a free-standing (101) film of 8 cation layers cut from polar orthorhombic (Pca21) Hf0.5Zr0.5O2 (polar axis c, Hf and Zr in alternate planes, with 1 × (O added as a peroxide) on each face per 37 Å² cell) was studied in r2SCAN+rVV10 (remark: not checked against measurements; it may have no barrier to the lower form; only metastable), where its average cation Bader charge in cation layer 1 (counted from the positive polar surface) equals 2.61 e, its average cation Bader charge in cation layer 2 (counted from the positive polar surface) equals 2.65 e, its average cation Bader charge in cation layer 3 (counted from the positive polar surface) equals 2.68 e, its average cation Bader charge in cation layer 4 (counted from the positive polar surface) equals 2.67 e, its average cation Bader charge in cation layer 5 (counted from the positive polar surface) equals 2.67 e and its average cation Bader charge in cation layer 6 (counted from the positive polar surface) equals 2.69 e.
a substrate-free ZrO2 film 5 cation layers thick, cut parallel to the (111) plane of the cubic Fm-3m crystal (ε = +3% (in-plane biaxial), bare faces, constrained to its symmetry) was studied in r2SCAN+rVV10 (remark: not checked against measurements; keeps its phase only while its symmetry is held), where its ⟨q_Bader⟩ of cations in cation layer 1 (surface layer = 1, average of both faces) equals 2.68 e, its ⟨q_Bader⟩ of cations in cation layer 2 (surface layer = 1, average of both faces) equals 2.71 e and its ⟨q_Bader⟩ of cations in cation layer 3 (surface layer = 1, average of both faces) equals 2.72 e.